First-principles data

CsCl-type TlLi / r²SCAN / formation energy from the elements: -0.3 eV/atom; vs expt.: formation enthalpy -53.6 kJ/mol, or -0.278 eV/atom (β-brass type, 298 K)
tetragonal Na₂RbPO₄ (I-42m, tetragonal) / HSE06 / calculated min. direct gap: 6.21 eV
hexagonal Ga₂NiCa₃Ge₃ (P-62m, hexagonal) / PBE / volume per atom: 21 Å³ per atom
tetragonal LuLiCl₄ (I4₁/a, tetragonal) / r2SCAN+D4 / formation energy from the elements: -2.4 eV/atom